Computed values

formula  symmetry  functional  result
CoMnO3  R-3  PBEsol+DMFT  largest local d moment surviving at long times in the paramagnet 2.955 μ_B; largest unscreened (instantaneous) d-shell local moment 3.135 μ_B
hexagonal Nb3Sc  P6_3/mmc, #194  PBEsol+DMFT  largest local d moment surviving at long times in the paramagnet 0.145 μ_B; largest unscreened (instantaneous) d-shell local moment 1.769 μ_B; quasiparticle mass renormalisation 1.129